crystal  space group  functional  remark  energy of formation [eV per atom]
tetragonal ZrIrP2  P4/nmm  DFT (PBE)  -  -0.8
monoclinic V2W2S7Se  Pm  rev-vdW-DF2  doubtful: it includes the strain energy of another functional's geometry  -0.9
hexagonal Pt2Mn3Mo3  P-6m2  MACE-MPA-0 (machine-learned potential)  -  -0.1
tetragonal SnCdSe2  P4/nmm  SevenNet-0 (machine-learned potential)  doubtful: it includes the strain energy of another functional's geometry  -0.3
trigonal In6P5N  P31m  MACE-MPA-0 (machine-learned potential)  -  -0.1
monoclinic Ag8YK  C2/m  PET-OMAD-S (machine-learned potential)  -  0.0
orthorhombic TiHfPb2O6  Pmm2  DFT (PBE)  -  -2.5
orthorhombic GeSiCSn  Pmm2  PET-OMat-S (machine-learned potential)  -  0.4
orthorhombic Zn4SSeTe2  Amm2  PET-MAD-S 1.6+D3(BJ) (machine-learned potential)  -  -0.7
rhombohedral La2GeI2  R-3m  r2SCAN+rVV10  -  -1.7
tetragonal CsNaSe  P4/nmm  PET-OMat-S (machine-learned potential)  -  -0.8
rhombohedral SnPbSe3  R3m  PET-OMat-S (machine-learned potential)  doubtful: it includes the strain energy of another functional's geometry  -0.4